First-principles data

Al7BN8 (Cm, No. 8), ruthenium atom occupying an aluminum lattice site (Ru_Al), ordered-alloy cell, site 4b, N coordination number 4, mean interatomic distance to these N atoms 1.90 Å
functional: DFT (r2SCAN)
remark: this charge state isn't settled
distance from the Ru atom to its nearest neighbour, N (charge -2): 2.09 Å
displacement of the Ru atom from the lattice site (charge -2): 0.48 Å
distance from the Ru atom to its nearest neighbour, N (charge -3): 2.10 Å
displacement of the Ru atom from the lattice site (charge -3): 0.50 Å